First-principles data

## AcFe4Al8 (I4/mmm)
r²SCAN results
D_calc: 5.40 g/cm³
energy above the lowest-energy combination of other phases: 28 meV/atom
atomization energy per atom: 4.19 eV per atom
density of states at the Fermi level: 0.44 per eV per atom

## MnGaPo₂(112̄2) surface (P3̄m1, no. 164), NSP calculation
r²SCAN results
remark: perhaps lowered by a distortion
surface energy: 0.5 J/m2

## Co5Ge (Cmmm)
r²SCAN results
maximum atomic magnetic moment μ_max: 1.82 Bohr magnetons
magnetization: 1.46 T
unsigned degree of spin polarisation at EF: 44 %
lowest energy among non-FM spin configurations, referenced to FM: 117 meV per magnetic atom

## Mg₃SbP (Pba2, no. 32)
HSE06+D3 results
net magnetization: 0.0 Bohr magnetons per atom

## (KrF₂)(ClF₅) (P2₁2₁2₁, no. 19)
r2SCAN+rVV10 results
bulk modulus B: 10 GPa

## CaMn₃Ge (C2, no. 5)
r²SCAN results
net magnetization: 0.0 Bohr magnetons per atom

## CaCrSi (P4/nmm, no. 129)
r²SCAN results
rigidity modulus: 26 GPa
elastic modulus: 69 GPa

## Zr₃Co(021) surface (Cmcm, no. 63), NSP calculation
GGA-PBEsol results
surface energy: 2.0 J/m2